- Bi5V3O15 (P1), temperature: 400: HSE06 hybrid DFT lattice contribution to the thermal conductivity at 400 K, maximum over all directions (Boltzmann transport, HSE06) 1.15 W m-1 K-1, mean phonon thermal conductivity κ_ph at 400 K for isotopically pure material (Boltzmann transport, HSE06) 0.93 W m-1 K-1, 4ph share of the total scattering rate of heat-carrying phonons at 400 K (HSE06 phonon BTE) 21.0 %, HSE06 BTE mean free path Λ_50 at 50% thermal conductivity accumulation at 400 K 5.8 nm, a-axis lattice thermal conductivity at 400 K (BTE, HSE06) 0.86 W m-1 K-1, bb component of the lattice thermal conductivity tensor at 400 K (BTE with HSE06 force constants) 1.12 W m-1 K-1